Task: estimate the hybrid DFT (HSE06) result for monoclinic Ga4BNP4 (space group No. 8).
Answer: computed minimum vertical band gap 1.516 eV

Task: estimate the hybrid DFT (HSE06) result for a (11-20)-oriented surface of trigonal TiSi2C3 (space group No. 156) (7.8 Å film).
Answer: computed minimum vertical band gap 1.553 eV

Task: estimate the HSEsol result for a free-standing 2D crystal of monoclinic Pt3TiTeSe7 (space group No. 8) (1 layer).
Answer: computed minimum vertical band gap 1.468 eV

Q: What does hybrid DFT (HSE06) give for a (001)-oriented surface of monoclinic BaWN3 (space group No. 12) (12.4 Å film)?
A: The computed minimum vertical band gap is 2.274 eV.

Q: What does HSE03 give for a free-standing 2D crystal of monoclinic ZrSnPtS6 (space group No. 8) (1 layer)?
A: The computed minimum vertical band gap is 2.186 eV and the hole effective mass (harmonic mean over directions) is 0.446 m_0.

Q: What does HISS give for a slab model of the (010) surface of MgCdZnTe3 (about 9 Å thick (on the ordered crystal's own axes), with S for the outermost Te)?
A: The computed minimum vertical band gap is 2.683 eV.

Q: What does DFT (PBEsol) give for a (010)-oriented surface of monoclinic GaAlNSb (space group No. 9) (3.7 Å film)?
A: The computed minimum vertical band gap is 1.620 eV.

Q: What does hybrid DFT (HSE06) give for a (11-20)-oriented surface of trigonal Rb2LiIrH6 (space group No. 164) (11.8 Å film)?
A: The computed minimum vertical band gap is 3.376 eV.

Task: estimate the evGW0@r2SCAN result for a free-standing 2D crystal of monoclinic InGa3Se3S (space group No. 6) (1 layer).
Answer: computed minimum vertical band gap 3.871 eV

Q: What does MS0 give for a (100)-oriented surface of tetragonal Cd2SnGeP4 (space group No. 82) (14.5 Å film)?
A: The computed minimum vertical band gap is 1.298 eV.

Task: estimate the hybrid DFT (HSE06) result for a (101)-oriented surface of tetragonal La2Hf2O5Se2 (space group No. 139) (4.0 Å film).
Answer: computed minimum vertical band gap 3.317 eV

Task: estimate the r2SCAN+D3(BJ) result for the (100) surface of CaAg2SiSe4 (space group I222) (3.5 Å film).
Answer: computed minimum vertical band gap 2.412 eV

Task: estimate the TASK result for tetragonal Cs2TeI4 (space group No. 139).
Answer: computed minimum vertical band gap 2.430 eV

Task: estimate the hybrid DFT (HSE06) result for orthorhombic Sc2Se2Te (space group No. 71).
Answer: computed minimum vertical band gap 2.105 eV

Task: estimate the hybrid DFT (HSE06) result for a (010)-oriented surface of orthorhombic Bi2SSe2 (space group No. 62) (6.1 Å film).
Answer: computed minimum vertical band gap 2.054 eV

Task: estimate the HSEsol result for Na3As-type Na3P.
Answer: computed minimum vertical band gap 1.096 eV

Q: What does HSE06+D3 give for a free-standing 2D crystal of trigonal AlSCl (space group No. 156) (3 layers)?
A: The computed minimum vertical band gap is 2.141 eV.

Q: What does hybrid DFT (HSE06) give for a (100)-oriented surface of orthorhombic ordered AlP0.4Sb0.6 (space group No. 44) (6.2 Å film)?
A: The computed minimum vertical band gap is 0.999 eV.

Task: estimate the hybrid DFT (HSE06) result for a (010)-oriented surface of orthorhombic ordered Mg0.5Hg0.5S (space group No. 26) (21.0 Å film).
Answer: computed minimum vertical band gap 2.343 eV

Q: What does hybrid DFT (HSE06) give for a (010)-oriented surface of monoclinic MgCuInTe3 (space group No. 8) (4.4 Å film)?
A: The computed minimum vertical band gap is 2.319 eV.

Q: What does HSE06+D3 give for monoclinic HgTeSe2 (space group No. 12)?
A: The computed minimum vertical band gap is 1.225 eV.

Task: estimate the hybrid DFT (HSE06) result for the (11-20) surface of InAl3P2Sb2 (space group P3m1) (10.4 Å film).
Answer: computed minimum vertical band gap 1.740 eV

Q: What does hybrid DFT (HSE06) give for the (110) surface of SrWO4 (space group Cmc21) (3.7 Å film)?
A: The computed minimum vertical band gap is 6.259 eV.

Task: estimate the DFT (LDA) result for a slab model of the (100) surface of K2CaBr4 (about 12 Å thick (on the ordered crystal's own axes), with I for the outermost Br).
Answer: computed minimum vertical band gap 3.732 eV

Q: What does rVV10 give for triclinic Te2O3F2 (space group No. 2)?
A: The computed minimum vertical band gap is 3.122 eV.

Q: What does HISS give for monoclinic KAsF6 (space group No. 12)?
A: The computed minimum vertical band gap is 9.616 eV.

Task: estimate the r2SCAN+SOC result for a (100)-oriented surface of orthorhombic ordered Ge0.5Si0.5C (space group No. 40) (7.9 Å film).
Answer: computed minimum vertical band gap 0.190 eV

Q: What does hybrid DFT (HSE06) give for a (11-20)-oriented surface of rhombohedral Ba2PdSe (space group No. 166) (6.8 Å film)?
A: The computed minimum vertical band gap is 0.630 eV.

Q: What does HISS give for a (001)-oriented surface of orthorhombic NaCuZrTe3 (space group No. 62) (10.8 Å film)?
A: The computed minimum vertical band gap is 1.167 eV.

Task: estimate the GLLB-SC result for monoclinic Ge3AsP2 (space group No. 12).
Answer: computed minimum vertical band gap 1.096 eV

Q: What does DFT (PBEsol) give for cubic Rb2AgRhCl6 (space group No. 225)?
A: The computed minimum vertical band gap is 0.471 eV.

Task: estimate the hybrid DFT (HSE06) result for monoclinic Cu2HfS2Se (space group No. 12).
Answer: computed minimum vertical band gap 1.893 eV